DFT results

| Formula | Symmetry | System | Functional | Remark | Result |
|---|---|---|---|---|---|
| Si₂N₂O (disilicon dinitride oxide) | - | interstitial Cu (Cuᵢ) diffusion, orthorhombic, q = +1 | r²SCAN | this method missed its lab check | migration energy barrier in the [0 0 1] direction 0.24 eV |
| La₄Ni₃O₈ (La438) | I4/mmm, tetragonal | La vacancy diffusion, ion charge: 3, path: the easiest | r2SCAN+U on a learned potential's paths | - | migration barrier Em 3.32 eV |
| AlAs | - | In migration by the interstitial mechanism, zinc-blende, charge +3 | r²SCAN | - | Em (3D) 1.55 eV |
| GaN | - | Sc migration by the vacancy mechanism, wurtzite, on Ga's site, paired with a vacancy of Ga, charge -3 | RPA+ on HSE06's orbitals | this method missed its lab check | migration energy within the (0 0 1) plane 2.29 eV |
| TiO2 | - | B migration by the interstitial mechanism, anatase, charge +3 | RPA+ on HSE06's orbitals | this method missed its lab check | Em (3D) 1.19 eV |
| InGaAs₂ | - | interstitial W (Wᵢ) diffusion, ordered zinc-blende, q = +2, unpaired electrons: 2 | RPA+ on r2SCAN's orbitals | The search reached its limit of time before it had tried every likely hop, so a lower path is likelier than usual; If the spin changes on the way, to 4 unpaired electrons, the barrier in HSE06 could be as low as 0.90 eV | migration energy within the (0 0 1) plane 1.15 eV |
| CdTe (cadmium telluride) | F4̄3m, cubic | interstitial In (Inᵢ) diffusion, zinc-blende, q = +3 | HSE06 | In r2SCAN a form with the displaced host atom further from the guest, or the host further rearranged, lies up to 0.6 eV below the lowest compact form | Em (3D) 0.96 eV |
| BN (boron nitride) | F4̄3m, cubic | migration of the Sc_B–V_B pair, zinc-blende, q = -3 | HSE06 | - | Em (3D) 4.55 eV |
| ZnO (zinc oxide) | - | migration of the S_O–V_O pair, wurtzite, q = +2 | RPA+ on HSE06's orbitals | this method missed its lab check | migration energy within the (0 0 1) plane 1.63 eV |
| ZnTe (zinc telluride) | - | interstitial F (Fᵢ) diffusion, zinc-blende, q = -1 | RPA+ on HSE06's orbitals | this method missed its lab check | Em (3D) 0.96 eV |
| HfO₂ (hafnium oxide) | P2₁/c, monoclinic | interstitial Cr (Crᵢ) diffusion, monoclinic, q = +3, unpaired electrons: 3 | r²SCAN | - | energy barrier for migration along [1 0 1] 2.56 eV; upper limit of the migration energy for three-dimensional diffusion 3.10 eV |
| Si | - | In migration by the vacancy mechanism, diamond-cubic, on Si's site, paired with a vacancy of Si, charge 0, unpaired electrons: 1 | RPA+ on HSE06's orbitals | HSE06's own value at that k-point differs by 0.44 eV from that with the cell's usual sampling, so the defect's levels disperse or its state differs; The program warned of gap_may_close and lost_moment; this method missed its lab check | Em (3D) 2.50 eV |